DFT results

BCHfZr2 (#15) was studied in PET-OMAD-S (machine-learned potential), where its Voigt–Reuss–Hill shear modulus equals 81.73 GPa, its VRH-averaged elastic modulus E equals 201.9 GPa, its ω_max(Γ) of the simulation cell equals 573.2 cm⁻¹, its mixing enthalpy with respect to Immm HfZr2C2 and Immm HfZr2B2 equals 10.20 meV per atom, its Poisson's ratio (Voigt–Reuss–Hill average) equals 0.235 and its polycrystalline longitudinal sound velocity equals 5.429 km/s. MoNbPdZr (#216) was studied in PBEsol, where its K_0 equals 191 GPa. CdMg5S2Se2Te2 (#1) was studied in PET-OMAD-S (machine-learned potential), where its lowest zone-center optical phonon frequency (negative if imaginary) equals 40.42 cm⁻¹. Within PBEsol, AuTa (#59) is found to have a room-temperature resistivity of 23.0 micro-ohm cm. Within PET-OMat-S (machine-learned potential), TiPd (P4/nmm) (remark: without LO-TO splitting) is found to have a highest-frequency Γ mode without LO–TO splitting of 242 cm⁻¹. Within r2SCAN+rVV10, InPt2Si2 (#12) is found to have an average volume per atom of 17.0 Å3/atom. TaTiW4 (#35) was studied in vdW-DF, where its DOS within ~0.2 eV of E_F equals 0.864 states/eV per atom. CaLuS2 (P4/mmm) was studied in PBEsol, where its elastic stiffness constant C13 equals 20.41 GPa, its elastic stiffness constant C33 equals 224.3 GPa, its elastic stiffness constant C44 equals 39.78 GPa, its Poisson's ratio (Voigt–Reuss–Hill average) equals 0.234, its polycrystalline longitudinal sound velocity equals 5.298 km/s and its speed of sound (shear waves, polycrystal) equals 3.121 km/s. Within r2SCAN+SOC, As4Cd2SiSn (#121) (+2.4% uniaxial strain along [100]) is found to have a DOS within ~0.2 eV of E_F of 0.049 states/eV per atom. La2AgCu (Amm2) was studied in PBEsol, where its lowest zone-center optical phonon frequency (negative if imaginary) equals 68.74 cm⁻¹, its electron-phonon interaction constant lambda equals 0.650 and its conduction-electron mean free path at 300 K equals 2.813 nm. Within r2SCAN, Mo4N2PSn (#187) (on the lattice of Ti4SnPN2) is found to have a DOS within ~0.2 eV of E_F of 0.787 states/eV per atom. Within rVV10, AgBiSr (#109) (at 2 GPa) is found to have a DOS within ~0.2 eV of E_F of 0.345 states/eV per atom. Within r2SCAN, B4V3 (#71) (on the lattice of Mo3B4) is found to have a DOS within ~0.2 eV of E_F of 0.467 states/eV per atom. Within r2SCAN+rVV10, MoS8TiW2 (#156) is found to have a lowest zone-center optical phonon frequency (negative if imaginary) of 17.77 cm⁻¹. Within PBEsol, L12 AgPt3 (#221) (+1.6% uniaxial strain along [001]) is found to have a calculated band gap of 0.00 eV. wurtzite InAs (P63mc) (+1% uniaxial strain along [11-20]) was studied in r2SCAN+D3(BJ)-ATM+SOC, where its strain energy per atom equals 0.679 meV per atom and its axial stress under uniaxial loading (tensile positive) equals 0.767 GPa. Within PBEsol, In4AlN5 (R3m) is found to have a Voigt–Reuss–Hill shear modulus of 57.76 GPa, a VRH-averaged elastic modulus E of 152.9 GPa, an elastic stiffness constant C11 of 235.2 GPa, an elastic stiffness constant C12 of 101.7 GPa, an elastic stiffness constant C13 of 87.26 GPa and an elastic stiffness constant C33 of 281.9 GPa. Ca2MgN2 (#12) (+1% biaxial strain in the (001) plane) was studied in AM05, where its calculated minimum vertical band gap equals 0.249 eV. Within PBEsol, C40 chromium disilicide (-3.6% uniaxial strain along [0001]) is found to have a strain energy per atom of 20.35 meV per atom and an axial stress under uniaxial loading (tensile positive) of -16.01 GPa. Within r2SCAN, Na2O3Ti (#44) (remark: doubtful) is found to have a directional harmonic mean hole mass ⟨1/m_h*⟩⁻¹ of 4.050 m_0. MoRu2Ti3 (#65) was studied in PBEsol, where its lowest zone-center optical phonon frequency (negative if imaginary) equals 144.8 cm⁻¹, its electron-phonon interaction constant lambda equals 0.530 and its conduction-electron mean free path at 300 K equals 6.999 nm. Hg2PbS4Zn (#121) was studied in LDA (remark: doubtful: it includes the strain energy of another functional's geometry), where its mixing enthalpy with respect to I-42m PbHg3S4 and I-42m PbZn3S4 equals -11.85 meV per atom. SrCu3S3O (Pm) was studied in MACE-MPA-0 (machine-learned potential), where its ΔE_f equals -0.69 eV atom⁻¹. Within r2SCAN, MgLaAg2 (R-3m) is found to have an average volume per atom of 24.1 Å3/atom.